{"compound": "Y₆Ge₃S₁₄", "space_group": "P3", "method": "r2SCAN meta-GGA", "energy separation ΔE to the next valence band [eV]": 0.99}
{"compound": "(NH₄)₂Mo₄O₁₃", "space_group": "P1̄", "method": "r²SCAN+rVV10", "energy separation ΔE to the next valence band [eV]": 0.00}
{"compound": "Zn₃As₂", "space_group": "P4₂/nmc", "method": "r2SCAN meta-GGA", "energy separation ΔE to the next valence band [eV]": 0.00}
{"compound": "CsK₂MgBr₅", "space_group": "Immm", "method": "r²SCAN+rVV10", "energy separation ΔE to the next valence band [eV]": 0.06}
{"compound": "Ti₂Ni₂GaSb", "space_group": "I4̄2d", "method": "r2SCAN meta-GGA", "energy separation ΔE to the next valence band [eV]": 0.00}
{"compound": "Ba₃TeO₆", "space_group": "R3̄", "method": "r2SCAN meta-GGA", "energy separation ΔE to the next valence band [eV]": 0.09}
{"compound": "Mg₃Al₂N₄", "space_group": "C2/c", "method": "r2SCAN meta-GGA", "energy separation ΔE to the next valence band [eV]": 0.17}
{"compound": "beta-TeO₂", "method": "r²SCAN+rVV10", "energy separation ΔE to the next valence band [eV]": 0.31}
{"compound": "BaCa2Bi2", "space_group": "P-3m1", "method": "r²SCAN+rVV10", "energy separation ΔE to the next valence band [eV]": 0.14}
{"compound": "PbLa₃O₆", "space_group": "R3̄", "method": "r2SCAN meta-GGA", "energy separation ΔE to the next valence band [eV]": 0.75}
{"compound": "SrTeS₃", "space_group": "P2₁/m", "method": "r²SCAN+rVV10", "energy separation ΔE to the next valence band [eV]": 0.60}
{"compound": "C₁₂H₁₁N₃OS", "space_group": "P1̄", "method": "r²SCAN+rVV10", "energy separation ΔE to the next valence band [eV]": 0.06}
{"compound": "RbTaN2", "space_group": "I-42d", "method": "r2SCAN meta-GGA", "energy separation ΔE to the next valence band [eV]": 0.00}
{"compound": "C₆H₁₀Ag₂I₂N₂S₂", "space_group": "P1̄", "method": "r²SCAN+rVV10", "energy separation ΔE to the next valence band [eV]": 0.13}
{"compound": "ordered In₀.₅Al₀.₅Sb", "space_group": "I4̄2d", "method": "r²SCAN+rVV10", "energy separation ΔE to the next valence band [eV]": 0.00}
{"compound": "LiSr₃AuO₆", "space_group": "R3̄c", "method": "r2SCAN meta-GGA", "energy separation ΔE to the next valence band [eV]": 0.04}
{"compound": "SnCl₄·5H₂O", "space_group": "C2/c", "method": "r²SCAN+rVV10", "energy separation ΔE to the next valence band [eV]": 0.00}
{"compound": "C₁₁H₈BrN₃O", "space_group": "P1̄", "method": "r²SCAN+rVV10", "energy separation ΔE to the next valence band [eV]": 0.05}
{"compound": "Cs₂(N₃)Br", "space_group": "P4/mbm", "method": "r²SCAN+rVV10", "energy separation ΔE to the next valence band [eV]": 0.16}
{"compound": "La₃Al₅S₁₂", "space_group": "Ia3̄d", "method": "r2SCAN meta-GGA", "energy separation ΔE to the next valence band [eV]": 0.00}
{"compound": "HgSO₄", "space_group": "Pmn2₁", "method": "r2SCAN meta-GGA", "energy separation ΔE to the next valence band [eV]": 0.00}
{"compound": "CaTiGeO5", "space_group": "C2/c", "method": "r2SCAN meta-GGA", "energy separation ΔE to the next valence band [eV]": 0.00}
{"compound": "PSe", "space_group": "P2₁/c", "method": "r²SCAN+rVV10", "energy separation ΔE to the next valence band [eV]": 0.00}
{"compound": "Ra₂ZnBi₂", "space_group": "Ibam", "method": "r²SCAN+rVV10", "energy separation ΔE to the next valence band [eV]": 0.00}
{"compound": "Na₂HgSiS₄", "space_group": "I4̄", "method": "r²SCAN+rVV10", "energy separation ΔE to the next valence band [eV]": 0.27}
{"compound": "NH₄PbCl₃", "space_group": "R3", "method": "r2SCAN meta-GGA", "energy separation ΔE to the next valence band [eV]": 1.31}
{"compound": "Pr(HF)(BF₄)₂F", "space_group": "P2₁/m", "method": "r2SCAN meta-GGA", "energy separation ΔE to the next valence band [eV]": 0.12}
{"compound": "SrCa₈As₆", "space_group": "R3̄", "method": "r²SCAN+rVV10", "energy separation ΔE to the next valence band [eV]": 0.33}
{"compound": "Sr₂BiVO₆", "space_group": "Cmc2₁", "method": "r2SCAN meta-GGA", "energy separation ΔE to the next valence band [eV]": 0.50}
{"compound": "Ca2(OH)2BrCl", "space_group": "P3m1", "method": "r2SCAN meta-GGA", "energy separation ΔE to the next valence band [eV]": 0.00}
{"compound": "NaSm3SiS7", "space_group": "P63", "method": "r2SCAN meta-GGA", "energy separation ΔE to the next valence band [eV]": 0.00}
{"compound": "Rb₃Al₂Bi₃", "space_group": "Cmcm", "method": "r²SCAN+rVV10", "energy separation ΔE to the next valence band [eV]": 0.32}